DFT results

Sc4N2Se3 (space group C2/m), at 600 K by r2SCAN meta-GGA -> 50% thermal conductivity accumulation frequency 94 cm^-1, 90% thermal conductivity accumulation frequency 285 cm^-1
FeIn2TeO8 (space group Cmmm), at a temperature of 600 K by r2SCAN+U -> 50% thermal conductivity accumulation frequency 91 cm^-1, 90% thermal conductivity accumulation frequency 241 cm^-1
Ba3LaIrO6 (space group R-3c), at a temperature of 300 K by r2SCAN meta-GGA -> 50% thermal conductivity accumulation frequency 56 cm^-1, 90% thermal conductivity accumulation frequency 132 cm^-1
Ba2Sc2O5 (space group Ima2), at 300 K by r2SCAN meta-GGA -> 50% thermal conductivity accumulation frequency 45 cm^-1, 90% thermal conductivity accumulation frequency 288 cm^-1